tetragonal Li4OsO5 (I4/m)
functional: r2SCAN
average electron effective mass: 4.40 m_e

orthorhombic CaBiO(CO3)F (Pcca)
functional: r2SCAN
average electron effective mass: 0.54 m_e

tetragonal K2Na4Co2O5 (P4_2/mnm)
functional: r²SCAN+U
average electron effective mass: 0.68 m_e

hexagonal CsGdSeS (P-6m2)
functional: r²SCAN+rVV10
average electron effective mass: 0.57 m_e

C9H15N9OZn (Cc)
functional: r²SCAN+rVV10
average electron effective mass: 13.00 m_e

monoclinic BaTi2O5 (C2)
functional: r2SCAN
average electron effective mass: 1.20 m_e

AgCu2F5 (Cmcm)
functional: r2SCAN
average electron effective mass: 4.60 m_e

orthorhombic perovskite GdRuO3
functional: r2SCAN
average electron effective mass: 3.00 m_e

orthorhombic MnFe(PO4)2 (Pmn2_1)
functional: r²SCAN+U
average electron effective mass: 1.80 m_e

triclinic C3H3N7O3 (P-1)
functional: r²SCAN+rVV10
average electron effective mass: 29.00 m_e

monoclinic RuO(SO4) (C2/c)
functional: r2SCAN
average electron effective mass: 0.80 m_e

tetragonal NaAg2Br3 (I4/mmm)
functional: r²SCAN+rVV10
average electron effective mass: 0.26 m_e

C31H32BrN3O3 (P1)
functional: r²SCAN+rVV10
average electron effective mass: 23.00 m_e

triclinic Tc3Se4Cl (P-1)
functional: r²SCAN+rVV10
average electron effective mass: 1.30 m_e

orthorhombic ordered Ge0.5Si0.5 (Pmma)
functional: r2SCAN
average electron effective mass: 0.37 m_e

monoclinic TlPbPO4 (P2_1/m)
functional: r²SCAN+rVV10
average electron effective mass: 0.53 m_e

monoclinic CsK2Np3S8 (Pc)
functional: r²SCAN+rVV10
average electron effective mass: 5.80 m_e

Cs2ZnTiSe4 (Fddd)
functional: r²SCAN+rVV10
average electron effective mass: 2.40 m_e

tetragonal Rb2NaAuF6 (I4/m)
functional: r2SCAN
average electron effective mass: 9.70 m_e

Bi12SiO20 (I23)
functional: r2SCAN
average electron effective mass: 0.84 m_e
lab value: electron mass 14 m_e (photocarrier kinetic response)

trigonal NaBaIrF6 (P312)
functional: r2SCAN
average electron effective mass: 6.80 m_e

triclinic LaBi4Fe5O15 (P1)
functional: r²SCAN+U
average electron effective mass: 5.90 m_e

trigonal Tl3AgMo2O8 (P-3m1)
functional: r2SCAN
average electron effective mass: 2.10 m_e

orthorhombic BaSrCdAs2 (Cmc2_1)
functional: r²SCAN+rVV10
average electron effective mass: 0.18 m_e

BaCa4Se5 (C2/m)
functional: r²SCAN+rVV10
average electron effective mass: 0.41 m_e

monoclinic ordered Cs1.5Rb0.5AuSb (Pm)
functional: r²SCAN+rVV10
average electron effective mass: 0.52 m_e

Tl3WF7 (R3m)
functional: r²SCAN+U
average electron effective mass: 0.81 m_e

rhombohedral NaAg2CrBr6 (R3)
functional: r²SCAN+U+rVV10
average electron effective mass: 3.20 m_e

C12H8Cl4N2 (C2/c)
functional: r²SCAN+rVV10
average electron effective mass: 7.20 m_e

orthorhombic MgMn2(PO4)2 (Amm2)
functional: r²SCAN+U
average electron effective mass: 0.47 m_e

RbPt3AlO8 (Cm)
functional: r2SCAN
average electron effective mass: 4.30 m_e

triclinic ordered Ba1.5Sr0.5CaWO6 (P1)
functional: r2SCAN
average electron effective mass: 0.97 m_e